Calculated properties

compound	case	method	remark	result
a-SiO2 with an OH site density of 4.1 sites/nm²	reaction O-H* + HfCl4 → O-HfCl3* + HCl at a full inhibitor layer of bis(dimethylamino)dimethylsilane (bound by SiMe2(NMe2)2 + H* → SiC4H12N* + C2H7N; 2.1 per nm²), in-plane cell area 1.45 nm²	rev-vdW-DF2//r2SCAN+rVV10	not checked against measurements; one patch of a glass that a learned potential made; the slab has a lower form; the top may be a constrained point on the way into the layer	apparent barrier (transition state vs. separated reactants) -0.32 eV; inhibitor-induced shift in transition-state energy (inhibited minus uninhibited surface, each at its best site) 0.15 eV
bare Cu(111)	reaction [C6H12S]H* + RuO4 → [C6H12S]ORuO2(OH)* at a full inhibitor layer of hexanethiol (bound by HexSH → C6H13S* + ½ H2; 6.1 per nm²), 1.48 nm² cell	rev-vdW-DF2//r2SCAN+rVV10	not checked against measurements; the top may be a constrained point on the way into the layer	apparent barrier (transition state vs. separated reactants) 1.19 eV
Ta2O5 in the amorphous state	reaction Ta-O + H2 → Ta-H + H-O of one molecule with one Ta-O bond, search over bonds of this kind, lowest result	r2SCAN on r2SCAN+rVV10 geometries	barely checked against measurements; a learned potential made the glass; probably about 0.2 eV too low, to judge by coupled cluster on molecules; the search is unsure in glasses with a metal; reducing the cations instead may be far more favourable; the attacked bond doesn't fully break	transition state energy ETS (referenced to the free gas and pristine glass) 0.79 eV
borophosphosilicate glass (BPSG) with 3 B and 2 P atoms per 14 Si atoms (Si28B6P4O75 cell)	reaction B-O + H2O → B-OH + H-O of one molecule with one B-O bond, single representative site, bond length 1.37 Å, bond angle 138° at the leaving O, nearest neighbors 3 O for the attacked B and 1 B and 1 Si for the leaving O	r2SCAN+rVV10	barely checked against measurements; the glass is a bond-switching model; probably about 0.2 eV too low, to judge by coupled cluster on molecules	transition state energy ETS (referenced to the free gas and pristine glass) 0.76 eV; activation energy relative to the molecule's lowest-energy state next to the bond 1.35 eV
clean (110) facet of Mo	reaction Mo(CO)6 → Mo(CO)5* + CO* at a full inhibitor layer of benzotriazole (bound by benzotriazole → C6H5N3*; 2.0 per nm²), in-plane cell area 1.54 nm²	rev-vdW-DF2//r2SCAN+rVV10	not checked against measurements; a higher saddle may lie on the way; from a constrained structure, not a true saddle; the inhibitors move aside, over an unknown barrier	apparent barrier (transition state vs. separated reactants) -0.87 eV; inhibitor-induced shift in transition-state energy (inhibited minus uninhibited surface, each at its best site) 3.76 eV
bare Ru(0001)	reaction Ru(tmm)(CO)3 → Ru(tmm)(CO)2* + CO* (Ru(tmm)(CO)3 = tricarbonyl(trimethylenemethane)ruthenium) at a full inhibitor layer of aniline (bound by aniline → C6H6N* + ½ H2; 1.9 per nm²), less one molecule per cell,, 1.57 nm² cell	rev-vdW-DF2//r2SCAN+rVV10	not checked against measurements	apparent barrier (transition state vs. separated reactants) -3.33 eV; ETS − EIS, with the adsorbed state as initial state (IS) 0.06 eV; inhibitor-induced shift in transition-state energy (inhibited minus uninhibited surface, each at its best site) 0.00 eV; adsorbed-product state energy with respect to the isolated reactants -3.57 eV
clean (0001) facet of Co	reaction HfCl4 → HfCl3* + Cl* at a full inhibitor layer of acetic acid (bound by AcOH → C2H3O2* + ½ H2; 6.8 per nm²), in-plane cell area 1.47 nm²	rev-vdW-DF2//r2SCAN+rVV10	not checked against measurements; from a constrained structure, not a true saddle; the inhibitors move aside, over an unknown barrier; the top may be a constrained point on the way into the layer	apparent barrier (transition state vs. separated reactants) -0.29 eV; inhibitor-induced shift in transition-state energy (inhibited minus uninhibited surface, each at its best site) 1.45 eV
clean TiN (100) facet	reaction [C4H10O3P]* + Ru(dmbd)(CO)3 → [C4H10O3P]Ru(dmbd)(CO)2* + CO (Ru(dmbd)(CO)3 = tricarbonyl(2,3-dimethylbutadiene)ruthenium) at a full inhibitor layer of butylphosphonic acid (bound by BuPO3H2 → PC4H10O3* + ½ H2; 5.6 per nm²), in-plane cell area 1.78 nm²	r2SCAN+rVV10	not checked against measurements; from a constrained structure, not a true saddle	apparent barrier (transition state vs. separated reactants) 6.90 eV; ETS − EIS, with the adsorbed state as initial state (IS) 7.34 eV
Ta3N5 in the amorphous state	reaction Ta-N + H2O → Ta-OH + H-N of one molecule with one Ta-N bond, one bond chosen for a low-lying TS, d(Ta–N) = 2.06 Å, ∠Ta–N–Ta = 103° and 119° from this bond, 6 N on the attacked Ta, 3 Ta on the leaving N	PBE0-D3(BJ) on r2SCAN+rVV10 geometries	barely checked against measurements; a learned potential made the glass; other bonds change too; probably about 0.2 eV too low, to judge by coupled cluster on molecules; the search is unsure in glasses with a metal; the attacked bond doesn't fully break	transition state energy ETS (referenced to the free gas and pristine glass) -0.23 eV
a-Al2O3 with an OH site density of 7.2 sites/nm²	reaction O-H* + AlMe3 → O-AlMe2* + CH4 (AlMe3 = trimethylaluminium) at a full inhibitor layer of (dimethylamino)trimethylsilane (bound by SiMe3(NMe2) + H* → SiC3H9* + C2H7N; 2.7 per nm²), in-plane cell area 1.11 nm²	rev-vdW-DF2//r2SCAN+rVV10	not checked against measurements; one patch of a glass that a learned potential made; the slab has a lower form	apparent barrier (transition state vs. separated reactants) -0.15 eV; ETS − EIS, with the adsorbed state as initial state (IS) 0.50 eV; inhibitor-induced shift in transition-state energy (inhibited minus uninhibited surface, each at its best site) 1.16 eV; adsorbed-product state energy with respect to the isolated reactants -2.20 eV; energy of the separated products relative to the separated reactants -2.06 eV
amorphous SiCN:H with a hydrogen content of 21 at.% (simulation cell Si46N32C26H28)	reaction Si-C + HF → Si-F + H-C of one molecule with one Si-C bond, search over bonds of this kind, lowest result	rev-vdW-DF2 on r2SCAN+rVV10 geometries	barely checked against measurements; the glass is a bond-switching model; this glass's gap and easiest reactions may be those of defects; probably about 0.2 eV too low, to judge by coupled cluster on molecules	transition state energy ETS (referenced to the free gas and pristine glass) 0.27 eV
NH2/NH-terminated amorphous Si3N4 (4.3 NH2/nm², 4.3 NH/nm²)	reaction [C5H9O2]* + HfCp(NMe2)3 → NMe2* + [C5H9O2]Hf(C5H5)(NMe2)2 (HfCp(NMe2)3 = (cyclopentadienyl)tris(dimethylamido)hafnium) at a full inhibitor layer of pivalic acid (bound by tBuCOOH + NH2* → C5H9O2* + NH3; 3.4 per nm²), less one molecule per cell,, in-plane cell area 1.16 nm²	optB88-vdW//r2SCAN+rVV10	not checked against measurements; from a constrained structure, not a true saddle; its edge-sharing tetrahedra may be unusually reactive; one patch of a glass that a learned potential made; the slab has a lower form	apparent barrier (transition state vs. separated reactants) 3.43 eV; ETS − EIS, with the adsorbed state as initial state (IS) 4.58 eV
clean (110) facet of W	reaction [C5H7O2]* + WCl5 → Cl* + [C5H7O2]WCl4* at a full inhibitor layer of acetylacetone (enol) (bound by Hacac → C5H7O2* + ½ H2; 2.7 per nm²), in-plane cell area 1.48 nm²	r2SCAN+rVV10	not checked against measurements; from a constrained structure, not a true saddle; the top may be a constrained point on the way into the layer	apparent barrier (transition state vs. separated reactants) -0.19 eV
low-k organosilicate glass (SiCOH) with a 2:3 CH3:Si ratio (Si27C18O45H54 supercell)	reaction Si-CH3 + H2S → Si-SH + CH4 of one molecule with one Si-CH3 bond, single site chosen for a low-energy transition state: bond length 1.83 Å, Si under attack with 3 O and 1 C neighbors, departing C with 3 H and 1 Si neighbors and angles to the bond of 111°, 111° and 111°	r2SCAN+rVV10	barely checked against measurements; the glass is a bond-switching model; probably about 0.2 eV too low, to judge by coupled cluster on molecules	transition state energy ETS (referenced to the free gas and pristine glass) 1.97 eV; activation energy relative to the molecule's lowest-energy state next to the bond 2.17 eV
a-HfO2 with an OH site density of 6.7 sites/nm²	reaction O-H* + HfCp(NMe2)3 → O-Hf(C5H5)(NMe2)2* + HNMe2 (HfCp(NMe2)3 = (cyclopentadienyl)tris(dimethylamido)hafnium) at a full inhibitor layer of hexanethiol (bound by HexSH + OH* → C6H13S* + H2O; 4.2 per nm²), in-plane cell area 1.19 nm²	HSE06-D3(BJ)//r2SCAN+rVV10	not checked against measurements; from a constrained structure, not a true saddle; one patch of a glass that a learned potential made	apparent barrier (transition state vs. separated reactants) 4.33 eV; ETS − EIS, with the adsorbed state as initial state (IS) 5.04 eV; inhibitor-induced shift in transition-state energy (inhibited minus uninhibited surface, each at its best site) 6.08 eV
hydrogenated amorphous silicon-carbon alloy (a-SiC:H) with 42 at.% H (model composition Si40C44H60)	reaction Si-CH3 + H2O → Si-OH + CH4 of one molecule with one Si-CH3 bond, site: one bond selected for low TS energy, length: 1.85 Å, attacked Si neighbours: 4 C, leaving C neighbours: 3 H + 1 Si, angles to the bond at C: 105°, 111°, 116°	PBE0-D3(BJ) on r2SCAN+rVV10 geometries	barely checked against measurements; the glass is a bond-switching model; probably about 0.2 eV too low, to judge by coupled cluster on molecules	transition state energy ETS (referenced to the free gas and pristine glass) 1.75 eV; activation energy relative to the molecule's lowest-energy state next to the bond 2.20 eV